DFT results

At the HISS level, TbSBr (space group Pmmn, no. 59) (remark: not the ground state) shows a net magnetic moment of 2.00 μB/atom.
According to PBEsol, SrAuBi (space group P63/mmc) has a formation energy of -0.73 eV/atom.